| Formula | Symmetry | Theory | Result |
|---|---|---|---|
| Cu3NpCl8 | P-1 | r2SCAN+rVV10 | nearest neighbours (Cu–Cl) 2.29 Å; nearest neighbours (Np–Cl) 2.58 Å |
| trigonal SrCs3Ge2Cl9 | P-3m1 | r2SCAN+rVV10 | nearest neighbours (Ge–Cl) 2.61 Å; nearest neighbours (Sr–Cl) 2.81 Å; nearest neighbours (Cs–Cl) 3.74 Å |
| Cs2MgCl4 | Pnma | r2SCAN+rVV10 | nearest neighbours (Mg–Cl) 2.31 Å; nearest neighbours (Cs–Cl) 3.43 Å |
| orthorhombic GaZnHfMg | Pmmm | r2SCAN | nearest neighbours (Hf–Ga) 2.84 Å; nearest neighbours (Mg–Zn) 2.84 Å |